Y2NiCu [Amm2, no. 38] was studied in DFT-PBEsol, where its compression modulus equals 79 GPa.
Within sX-LDA, Tl2VF6 [Fm-3m, no. 225] is found to have a maximum local spin moment of 1.079 μB.